With r²SCAN+rVV10, we obtain for a neutral Ba interstitial in Ba3Ti2PbO9 (P-3m1) (30-atom cell, from the pure elements) a formation energy E_f of 4.82 eV.